* ScGa2BN4 [#6]: PET-OMAD-S (machine-learned potential) E_form -0.84 eV per atom